Simulation summary

Within r2SCAN+rVV10, a single Co adatom on Co(0001) with Pt in a quarter of its top layer (remark: not checked against measurements; the added element's arrangement is assumed) is found to have a hopping diffusion barrier in the easiest direction of 0.380 eV.

Within DD-r2SCAN, C on N's site next to Y on Al's site in wurtzite AlN (space group P63mc) (in its lowest form at each charge) (remark: not checked against measurements) is found to have a relaxation volume (charge +3, Fermi level at the valence band top) of 18.4 Å³, a relaxation volume (charge +3, Fermi level at the conduction band bottom) of 39.5 Å³, a slope of the formation energy with tensile biaxial strain in the (001) plane (charge +3, Fermi level at the valence band top) of -228 meV/%, a slope of the formation energy with tensile strain under uniaxial stress along [100] (charge +3, Fermi level at the valence band top, minimum over orientations) of -117 meV/% and a slope of the formation energy with tensile strain under uniaxial stress along [100] (charge +3, Fermi level at the valence band top, maximum over orientations) of -43 meV/%.

Within DFT (r2SCAN), a Zr atom (bonded to 6 O at 2.08 to 2.40 Å and 1 F at 2.15 Å; bonded to the added F; 2.8 Å into the orthorhombic Hf0.5Zr0.5O2 from the electrode's outer plane that the polarization points towards) at F on O's site (1.1 Å outside the electrode's outer plane that the polarization points towards) in a stack of Hf₀.₅Zr₀.₅O₂ (orthorhombic) between TiN(111) contacts (remark: one small model of the interface; includes a wider rearrangement of the stack; atoms move off their sites; the stack's own moments are left out) is found to have a Bader charge of Zr (ground state) of 2.59 e and a gain of electrons on the atom with a core hole (in the bands within about 1 eV of the Fermi level) of 1.22.

Br_P in gallium aluminum phosphide GaAl₃P₄ (space group P4̄3m, #215) (ordered phase of the alloy) was studied in DFT (r2SCAN) (remark: this charge state isn't settled), where its Bader charge of the Br atom (defect charge +2) equals -0.83 e and its Bader charge of the Br atom (defect charge 0) equals -0.89 e.